Calculated properties

At the r²SCAN level, Ni₄P₆Sr (C2/c, No. 15) shows a distance to the next valence band of 0.07 eV.

According to r²SCAN+rVV10, AgBa₂GaS₄ (P2₁/c, No. 14) has a distance to the next valence band of 0.00 eV.

According to r²SCAN, NaO₄PRa (P3m1, No. 156) has a distance to the next valence band of 0.17 eV.

At the r²SCAN level, Cs2Rb2V2O7 (C2/m) shows a distance to the next valence band of 0.01 eV.

According to r²SCAN+rVV10, Rb3Mg2Br7 (Cmmm) has a distance to the next valence band of 0.00 eV.

According to r²SCAN, HoSF (P4/nmm) has a distance to the next valence band of 0.00 eV.

According to r²SCAN+rVV10, RaPbSe2 (Pmm2) has a distance to the next valence band of 0.24 eV.

At the r²SCAN+rVV10 level, I₄STl₆ (P4/mnc, No. 128) shows a distance to the next valence band of 0.23 eV.

According to r²SCAN+rVV10, Ga₂HgS₂Se₂ (C2, No. 5) has a distance to the next valence band of 0.07 eV.

At the r²SCAN level, BaMg₂O₈V₂ (I4₁/acd, No. 142) shows a distance to the next valence band of 0.00 eV.

At the r²SCAN level, Ag5IF4 (C2/m) shows a distance to the next valence band of 0.09 eV.

According to r²SCAN, AgBF₂O (P2₁/c, No. 14) has a distance to the next valence band of 0.00 eV.

According to r²SCAN+rVV10, C₄H₁₀NO₅P (P-1, No. 2) has a distance to the next valence band of 0.00 eV.

According to r²SCAN+rVV10, Br₆Na₄Sr (Cmcm, No. 63) has a distance to the next valence band of 0.00 eV.

According to r²SCAN, Ca4CdO5 (I4/m) has a distance to the next valence band of 0.23 eV.

According to r²SCAN, SrAg2SiSeS3 (P1) has a distance to the next valence band of 1.61 eV.